At the PBEsol level, HfV6P4 in P-6m2, #187 shows an average volume per atom of 13.2 Å3/atom.
At the SevenNet-0 (machine-learned potential) level, Cd2GaBiO6 in R3, #146 shows an average volume per atom of 13.0 Å3/atom.